{"formula": "tetragonal MgIn2GeN4", "sg": "I-4", "xc": "PBEsol on HSE06 bands + spin-orbit coupling", "electron mobility at 300 K (mean over directions) [cm²/(V s)]": 1117, "electron mobility at 300 K (in the basal plane) [cm²/(V s)]": 1155, "electron mobility at 300 K (along c) [cm²/(V s)]": 1042, "hole mobility at 300 K (mean over directions) [cm²/(V s)]": 27.96, "hole mobility at 300 K (in the basal plane) [cm²/(V s)]": 27.07, "hole mobility at 300 K (along c) [cm²/(V s)]": 29.74}
{"formula": "PbCd3Zn2Se6", "sg": "Cm", "xc": "HISS", "calculated band gap [eV]": 2.29}
{"formula": "tetragonal MgAg2TiS4", "sg": "I-42m", "xc": "vdW-DF2", "calculated band gap [eV]": 1.09}
{"formula": "trigonal ScAl5N6", "sg": "P31m", "xc": "B3LYP", "calculated band gap [eV]": 5.70}
{"formula": "ScBrI2", "sg": "C2/m", "xc": "r²SCAN+D3(BJ)+SOC", "remark": "doubtful", "electron effective mass [electron masses]": 1.04}
{"formula": "tetragonal LiCuGa2Se4", "sg": "I-42m", "xc": "r2SCAN", "remark": "without LO-TO splitting", "highest zone-center phonon [cm⁻¹]": 380}
{"formula": "TiMoCN", "sg": "P-3m1", "xc": "revTPSS", "density of states within about 0.2 eV of the Fermi level [states/eV per atom]": 0.557}
{"formula": "rhombohedral perovskite lanthanum gallate", "case": "biaxial ε∥ = +1.2%, (0001) plane", "xc": "PBEsol", "lowest optical phonon at the zone centre (negative if imaginary) [cm⁻¹]": 45.07, "mean electronic relative permittivity": 5.133, "long-wavelength refractive index (mean over directions)": 2.266, "birefringence (extraordinary less ordinary index)": -0.069}
{"formula": "cubic ZnCu3", "sg": "Fm-3m", "xc": "rSCAN", "calculated band gap [eV]": 0.00}
{"formula": "tetragonal SrPdAuAg", "sg": "I-4m2", "case": "in the unit cell of CaPdAuAg", "xc": "WC", "density of states within about 0.2 eV of the Fermi level [states/eV per atom]": 0.241, "mean Fermi velocity [10⁵ m/s]": 8.567}
{"formula": "hexagonal BaPtSb", "sg": "P-6m2", "xc": "r2SCAN", "phonon-limited resistivity at 300 K [μΩ cm]": 43.7}
{"formula": "cubic Nb3W", "sg": "Pm-3n", "case": "+1.12% shear deformation between [001] and [110]", "xc": "optB88-vdW", "calculated band gap [eV]": 0.00}
{"formula": "orthorhombic Zn3Se2Te", "sg": "Imm2", "case": "biaxial ε∥ = +3%, (001) plane", "xc": "Stillinger-Weber (force field)", "volume [Å³ per atom]": 25.4}
{"formula": "Sn2CN4", "sg": "Aea2", "case": "+1.2% uniaxial strain along [001]", "xc": "LDA", "calculated band gap [eV]": 1.64}
{"formula": "tetragonal CsNa2TaS4", "sg": "I-42m", "xc": "LDA", "volume [Å³ per atom]": 27.2}
{"formula": "rhombohedral Sr2MgAu", "sg": "R3m", "xc": "r2SCAN", "phonon-limited resistivity at 300 K [μΩ cm]": 22.3}
{"formula": "tetragonal Cu2CaGeTe4", "sg": "I-42m", "case": "biaxial ε∥ = -1.6%, (100) plane", "xc": "r2SCAN", "lowest optical phonon at the zone centre (negative if imaginary) [cm⁻¹]": 22.36}
{"formula": "orthorhombic Ti4AuAg", "sg": "Cmmm", "xc": "HSE06", "calculated band gap [eV]": 0.00}
{"formula": "monoclinic NiPtAg2O4", "sg": "P2/m", "case": "uniaxial strain ∥ [010]: +3%, transverse dimensions constant", "xc": "PBEsol", "energy relative to the unstrained cell [meV/atom]": 8.515, "uniaxial stress, positive in tension [GPa]": 7.021}
{"formula": "monoclinic Y2Sc2Se3S", "sg": "Pm", "xc": "PBEsol", "lowest optical phonon at the zone centre (negative if imaginary) [cm⁻¹]": 95.47}
{"formula": "NiAu3In2", "sg": "P-3m1", "xc": "LDA", "density of states within about 0.2 eV of the Fermi level [states/eV per atom]": 0.318}
{"formula": "Hg3MoN4", "sg": "Pmn21", "xc": "PBEsol", "calculated smallest direct gap [eV]": 0.394}
{"formula": "rhombohedral SrNiF6", "sg": "R-3m", "xc": "SCAN", "formation energy [eV per atom]": -2.78}
{"formula": "tetragonal ScZrRh2", "sg": "P4/mmm", "xc": "LDA", "volume [Å³ per atom]": 16.3}